RPA@PBEsol//r²SCAN+rVV10 predicts that Hf(NMe2)4 adsorbed on fluorinated monoclinic HfO2(001), with 7.6 bridging F per nm² (molecularly adsorbed at 0.95 per nm²) (remark: not checked against measurements; one of several forms of this termination; the surface is metastable, as it has a lower form) has a ΔE$_{ads}$ (negative means binding) of -3.33 eV. RPBE-D3//r²SCAN+rVV10 predicts that NO adsorbed on Si(111) with monolayer CH$_3$ termination of the top Si atoms (molecularly adsorbed at 0.87 per nm²) (remark: not checked against measurements; the gap nearly closes, so it's sensitive to the cell and method; at best metastable, as a reacted form is lower in r2SCAN+rVV10) has a ΔE$_{ads}$ (negative means binding) of -0.10 eV. RPBE-D3//r²SCAN+rVV10 predicts that O$_3$ adsorbed on OH-terminated amorphous SiO$_2$ (4.1 OH nm⁻²) (molecularly adsorbed at 0.69 per nm²) (remark: the same calculation in r2SCAN+rVV10 missed its lab check; one small patch, and a learned potential made the glass; the surface is metastable, as it has a lower form) has a ΔE$_{ads}$ (negative means binding) of -0.28 eV. r²SCAN+rVV10 gives BuOH adsorbed on amorphous Al2O3 with 7.2 OH per nm² (molecularly adsorbed at 0.90 per nm²) (remark: not checked against measurements; one small patch, and a learned potential made the glass; the surface is metastable, as it has a lower form) a ΔE$_{ads}$ (negative means binding) of -1.32 eV. r²SCAN+rVV10 gives AsH$_3$ on Ir(111) with one fcc-hollow O per four surface Ir atoms in a (2×2) arrangement (molecularly adsorbed at 0.98 per nm²) (remark: not checked against measurements) a ΔE$_{ads}$ (negative means binding) of -1.83 eV. r²SCAN+rVV10//rev-vdW-DF2 gives MoCl$_4$ adsorbed on Mo(110) with an H precoverage of 5.3 nm⁻² (supercell area of 1.12 nm²) (remark: the same calculation in rev-vdW-DF2 missed its lab check on clean surfaces; it may split as it lands) a binding energy to the surface (negative if bound) of -5.87 eV. vdW-DF2 predicts that (CH3)2AlCl adsorbed on unterminated Ru(0001) (molecularly adsorbed at 0.99 per nm²) (remark: the same calculation in r2SCAN+rVV10 missed its lab check; counts from the monomer, though the vapour can be largely dimers; at best metastable, as a reacted form is lower in r2SCAN+rVV10) has a ΔE$_{ads}$ (negative means binding) of -1.01 eV. vdW-DF2 gives SiMe3(NEt2) adsorbed on W(110), with half a layer of O in threefold hollows (2×1) (molecularly adsorbed at 0.88 per nm²) (remark: not checked against measurements) a ΔE$_{ads}$ (negative means binding) of -0.70 eV. rev-vdW-DF2 gives SiBr$_3$N(CH$_3$)$_2$* on Si-terminated C54-TiSi$_2$(111) (remark: this method missed its lab check) a binding energy to the surface (negative if bound) of -0.73 eV and a ΔE$_{form}$ against gas-phase CH$_4$, NH$_3$, SiH$_4$, HBr and H$_2$ of -1.68 eV. r²SCAN+rVV10 gives BCl$_3$ adsorbate on OH/NH-terminated β-Si$_3$N$_4$(0001) (6.0 OH nm⁻², 6.0 NH nm⁻²) (molecularly adsorbed at 0.67 per nm²) (remark: not checked against measurements; the surface is metastable, as it has a lower form; a bond of the surface opens) a ΔE$_{ads}$ (negative means binding) of -1.13 eV. rev-vdW-DF2//r²SCAN+rVV10 gives Si$_{0.5}$Ge$_{0.5}$(100)-(2×1) with H-capped dimers (one H per dimer atom) and adsorbed CO (molecularly adsorbed at 0.82 per nm²) (remark: not checked against measurements; one random arrangement of the alloy; at best metastable, as a reacted form is lower in r2SCAN+rVV10) a ΔE$_{ads}$ (negative means binding) of -0.14 eV. optB88-vdW//rev-vdW-DF2 predicts that adsorbed [Al(CH$_3$CH(CH$_2$)CH$_3$)2(acac)] on the aluminum/nickel-terminated (110) surface of NiAl (acac: acetylacetonate) (remark: the same calculation in rev-vdW-DF2 missed its lab check) has a binding energy to the surface (negative if bound) of -1.32 eV and an E$_{form}$ using solid Al and CH$_4$, H$_2$O and H$_2$ gases as references of 6.81 eV. r²SCAN+rVV10 predicts that ZnMe2 adsorbed on hydroxylated monoclinic ZrO2(-111), with 4.5 bridging OH per nm² (coverage 0.75 per nm², intact) (remark: not checked against measurements; a bond of the surface opens) has a ΔE$_{ads}$ (negative means binding) of -1.35 eV. r²SCAN+rVV10 predicts that EtCOOH adsorbed on bare TiN(100) (coverage 0.86 per nm², intact) (remark: this method missed its lab check; at best metastable, as a reacted form is lower in r2SCAN+rVV10) has a ΔE$_{ads}$ (negative means binding) of -1.23 eV. optB88-vdW//rev-vdW-DF2 gives CH$_3$C(CH$_2$)NH$_2$ on the (0001) surface of cobalt (remark: the same calculation in rev-vdW-DF2 missed its lab check) a binding energy to the surface (negative if bound) of -1.43 eV and a ΔE$_{form}$ with CH$_4$, NH$_3$ and H$_2$ gases as the energy reference of 1.79 eV. r²SCAN+rVV10 predicts that Zr(NMe2)4 adsorbed on Ge(100)-(2×1), with one H on each dimer atom (molecularly adsorbed at 0.78 per nm²) (remark: not checked against measurements) has a ΔE$_{ads}$ (negative means binding) of -0.71 eV.